{"formula": "Hf2HF", "sg": "P-4m2", "case": "at 6 GPa", "xc": "DFT-LDA", "calculated band gap [eV]": 0.00}
{"formula": "Hg2PCl", "sg": "P3m1", "xc": "PBE+D4", "lowest q = 0 optical phonon frequency ν_opt (minus sign if imaginary) [cm-1]": 13.80}